Compound; Symmetry; Case; Theory; Calculated band gap [eV]
La3YBi4; Cmmm; +2.25% shear, axes [100] and [001]; HSE06; 0.00
CeNI; P4/nmm; -; TASK; 1.52
Li2NaInCl6; R3; (10-10) in-plane biaxial strain of -0.8%; GW (G0W0 from HSE06); 6.83
HfTi3C4; Pm-3m; -; LDA; 0.00